Simulation summary

## CHF3 on hydroxylated monoclinic ZrO2(-111) with 4.5 bridging OH per nm², associative (non-dissociative) adsorption at 0.75 nm⁻²
r2SCAN+rVV10 results
remark: not checked against measurements
electronic adsorption energy ΔE_ads, exothermic negative: -0.62 eV

## amorphous In-Ga-Zn oxide (In:Ga:Zn = 2:2:1), O atom (bonded to 3 In at 2.05 to 2.12 Å), defect-free, quenched sample 8
r2SCAN with semicore states results
remark: such values missed their lab check; a learned potential made the glass
electric quadrupole coupling constant C_Q of the O-17 nucleus: -3.19 MHz

## reaction Si(CH3)(OC(CF3)(CHC(CF3)(O)))* → hfac* + SiCH3* on Ru(0001), hfac: hexafluoroacetylacetonate
optB88-vdW//rev-vdW-DF2 results
remark: not checked against measurements
reaction energy with each species adsorbed separately: 0.02 eV

## (101) surface of α-cristobalite SiO2 with a single-silanol density of 4.9 nm⁻², O atom (in C3H7Cl3MoO; bonded to C and Mo) of the adsorbed product of the step O-MoCl4* + iPrOH → O-MoCl3(OiPr)* + HCl (earlier: MoCl5 binds at O-H and loses Cl as HCl), surface concentration Γ = 0.61 nm⁻²
PBEsol ΔSCF on r2SCAN+rVV10 geometries results
remark: its lab check passed, but had no case like this; the product may have lower forms
O 1s XPS binding energy referred to the vacuum level of the surface before adsorption and calibrated to a single measured peak: 537.89 eV
O 1s relative binding energy (substrate line set to zero): -0.05 eV

## gas-phase reaction Ba(triaz)2 → Ba(triaz) + triaz, triaz: 1,3-diisopropyltriazenido
PBE0-D3(BJ) results
remark: not checked against measurements
BDE at 298 K: 369.9 kJ/mol
reaction entropy at 298 K and 1 bar: 223 J/(mol K)

## magnesium iridium zinc boride Mg2Ir5ZnB2 in P4/mbm, structure optimized with r2SCAN
HSE06 hybrid DFT results
ballistic conductance per unit area across the (001) plane: 0.831 ×10¹⁵ S/m²
ballistic conductance per unit area across the (100) plane: 0.412 ×10¹⁵ S/m²
ballistic conductance per unit area across the (110) plane: 0.386 ×10¹⁵ S/m²
ballistic conductance per unit area across the (101) plane: 0.807 ×10¹⁵ S/m²
ballistic conductance per unit area across the (111) plane: 0.786 ×10¹⁵ S/m²

## B at the Rh/SiO2 coincidence phase boundary, (111) plane of Rh against the O-terminated (0001) plane of α-quartz SiO2, most stable interstitial site, solute density one per 0.81 nm², cells matched 13:4 at the surfaces, in-plane twist 13.9°, SiO2 strains -1.5% and -1.5%
r2SCAN meta-GGA results
remark: not checked against measurements; an idealized interface, with no sites tried inside the SiO2
E_seg relative to an interstitial site in bulk Rh (negative if bound): -2.03 eV

## monoclinic HfO2 in P2_1/c, V_Hf center, net spin moment: 0 μB for charge -2, 1 μB for charge -3, metastable defect configuration for charge -3
HSE06 hybrid DFT results
remark: one charge is never the lowest (negative U); from an extrapolated curve; such values missed their lab check
reorganization energy in charge state -2, from the optimized geometry of charge state -3: 2.99 eV

## aqueous [ScF4(H2O)2]⁻, octahedral, singlet
B3LYP-D4/C-PCM with no outer waters results
r(O–H) for the most positive H: 0.970 Å
vibrational zero-point energy: 143.2 kJ/mol
CN(Sc): 6

## amorphous form of Ga2O3, O atom (bonded to 3 Ga; 3.90 Å from the defect) at interstitial H (charge -1; as a hydroxyl; nearest metals Ga at 2.5 Å, Ga at 2.6 Å, Ga at 2.6 Å, Ga at 2.7 Å and Ga at 3.0 Å)
r2SCAN meta-GGA results
remark: not checked against measurements; a learned potential made the glass; metals trap two of the electrons, and in HSE06 such forms are almost never as stable as charge +1; without the cell's charged background, about 0.2 eV higher per unit of positive charge; with the core hole its sign may differ
O 1s binding energy shift in the initial-state approximation, relative to the O mean in the pristine film: -0.40 eV
initial-state oxygen 1s core-electron binding energy minus that of the same atom without the defect: -0.19 eV

## ZrN in Fm-3m, randomly placed Al atoms on Zr sites, 2.9 per 100 lattice sites, or 6% of the Zr sites, atoms at rest, averaged over directions
r2SCAN + Kubo-Greenwood on PBEsol geometries results
remark: not checked against measurements
ρ0: 12.6 μΩ-cm
ratio of residual resistivity ρ0 to defect content: 4.4 μΩ cm per % of sites

## MgO:Be (rock salt, 1 Be_Mg in 16 f.u.), (001) film clamped to the lattice of NbN, space group Cm, pseudocubic axes a ≤ b
DFT-LDA results
remark: not checked against measurements; includes local shifts around the defects
mean polar displacement Δ_Mg along a: 0.029 Å
polar displacement parallel to b averaged over magnesium sites: 0.029 Å
average polar displacement of Mg along c: 0.011 Å
P_ion (formal charges): 13.9 μC/cm²

## the reaction Al(CH3CH(CH2)CH3)(Cp)* → Al(Cp)* + CH3CH(CH2)CH3* on Al/Co-terminated CoAl(110)
harmonic transition-state theory on RPBE//rev-vdW-DF2 results
remark: a much lower path may exist
lg(k_rev/s⁻¹) at 300 °C, site-normalised, unit coverages: 0.5

## lanthanum niobium nitride La3Nb2N6 in I4/mmm, structure optimized with r2SCAN
GGA-PBEsol results
ρ₀λ product along a (constant mean free path approximation): 24.2 ×10⁻¹⁶ Ω m²
c-axis ρ₀λ figure of merit in the constant-mean-free-path approximation: 293 ×10⁻¹⁶ Ω m²
ρλ product (constant mean free path, from the direction-averaged conductivity): 34.9 ×10⁻¹⁶ Ω m²

## otherwise bare AlAs(110), reaction Ga(CH3)2* → GaCH3* + CH3(g) (desorption of a radical) at a surface As atom, surface cell area 1.36 nm²
HSE06-D3(BJ)//r2SCAN+rVV10 results
remark: not checked against measurements; includes a rearrangement of the surface
calculated desorption energy: 2.92 eV

## reactant complex of the gas-phase reaction Al(CH3CH(CH3)O)(CH3)2 + Si(OH)(NH2)3 → Al(CH3CH(CH3)O)(OSi(NH2)3)(CH3) + CH4, singlet; second reactant: a molecular model of a silanol on nitride; surface modeled: silicon nitride
ωB97X-D3(BJ) results
d(Al–C) for the bond broken by the reaction: 1.97 Å
Mayer bond order for the aluminum–carbon bond that undergoes cleavage in the reaction: 1.07
d(H–O) for the bond broken by the reaction: 0.99 Å
Mayer bond order for the hydrogen–oxygen bond that undergoes cleavage in the reaction: 0.86
separation of the aluminum and oxygen atoms between which the reaction forms a bond: 3.44 Å
Al–O Mayer BO (bond made in the reaction): 0.00

## gaseous SiH3(CH2SiMe3), name: (trimethylsilylmethyl)silane
CCSD(T)//ωB97X-D3(BJ) results
remark: not checked against measurements
vertical ionization energy: 10.29 eV
adiabatic ionisation energy: 9.33 eV

## zinc-blende GaAs in F-43m, interstitial W, neutral
r2SCAN meta-GGA results
direction-independent on-site spring constant k of tungsten: 11.3 eV/Å²

## amorphous In-Ga-Zn oxide (In:Ga:Zn = 3:1:2), O atom (bonded to 4 In; 3.65 Å from the defect) at an O vacancy (charge +2; the missing O was bonded to 1 In, 2 Ga and 1 Zn; nearest metals Zn at 2.0 Å, In at 2.1 Å, Ga at 2.2 Å, Ga at 2.3 Å and In at 3.7 Å)
r2SCAN meta-GGA results
remark: not checked against measurements; a learned potential made the glass; includes a lasting rearrangement of the glass; without the cell's charged background, about 0.2 eV higher per unit of positive charge; with the core hole its sign may differ
O 1s binding energy shift in the initial-state approximation, relative to the O mean in the pristine film: -0.32 eV
initial-state oxygen 1s core-electron binding energy minus that of the same atom without the defect: -0.11 eV

## polar Pca2₁ phase of HfO2 with 3.12 cat.% Ba and compensating vacancies on 1.56% of O sites, +1% biaxially strained (111) film, disorder represented by a single Hf31BaO63 SQS, concerted polarization flip via Pbcm as the oxygens pass between cations from one side of their plane to the other
r2SCAN+rVV10 results
remark: this method missed its lab check; real films switch at far lower fields
theoretical intrinsic coercivity from the steepest slope of the polarization-reversal path, forward: 19.6 MV/cm
intrinsic coercive field from the maximum slope of the switching path, backward: 17.7 MV/cm

## aqueous cleavage of the Si-C bond of Si(OH)3-CH2OH (a cluster model of a low-k film, as made or after a plasma) by HF2⁻, microsolvated by 3 extra waters, 1 mol/L etchant, associative route
ωB97M-V/C-PCM//B3LYP-D4 results
remark: this method missed its lab check
G_rel of the reactant complex (RC) at 25 °C, with the infinitely separated reactants set to zero: 22.4 kJ/mol
G_rel of the 1st TS (forming Si–F bond, 25 °C, zero at separated reactants): 50.5 kJ/mol
Gibbs free energy of the intermediate (adduct) relative to the separated reactants at 25 °C: 19.8 kJ/mol
ΔG(isolated reactants → transition state 2) for Si–C cleavage accompanied by H transfer at 25 °C: 141.3 kJ/mol
product-complex free energy at 25 °C, referenced to the free reactants: -118.5 kJ/mol

## gaseous TaOI, name: iodooxotantalum
binary-encounter-Bethe (BEB) theory on Hartree-Fock orbitals with an ωB97M-V threshold results
remark: not checked against measurements; Hartree-Fock's electronic state may differ from DFT's; a ground state's spin is unsure
Maxwellian EII rate coefficient at kT_e = 2 eV: 6.3e-16 m³/s
Maxwellian EII rate coefficient at kT_e = 3 eV: 4.1e-15 m³/s
Maxwellian EII rate coefficient at kT_e = 5 eV: 2.2e-14 m³/s
Maxwellian EII rate coefficient at kT_e = 10 eV: 9.6e-14 m³/s

## vapor-phase conversion of ZrF4 and SiH2Cl2 into ZrClF3 and SiH2ClF by exchange of ligands
transition-state theory with Eckart tunneling on CCSD(T)//ωB97X-D3(BJ) results
remark: not checked against measurements; its basis overbinds saddles with such heavy atoms, so the barrier is probably too low
log10 k at 100 °C (high-pressure limit, k in cm³ molecule⁻¹ s⁻¹): -18.9
log10 k at 200 °C (high-pressure limit, k in cm³ molecule⁻¹ s⁻¹): -18.0
log10 k at 300 °C (high-pressure limit, k in cm³ molecule⁻¹ s⁻¹): -17.3
log10 k at 400 °C (high-pressure limit, k in cm³ molecule⁻¹ s⁻¹): -16.8

## clean Rh(111) surface, Nb atom (bonded to 5 Cl, and to 3 Rh of the surface) of intact adsorbed NbCl5, surface concentration Γ = 1.01 nm⁻²
r2SCAN ΔSCF on r2SCAN+rVV10 geometries results
remark: its lab check passed, but had no case like this; its calibration, in a metal, may not carry over; at best metastable, as a reacted form is lower; less sure for a transition metal in a compound
Nb 3d5/2 binding energy (referenced to the Fermi level, calibrated to one measured line): 204.62 eV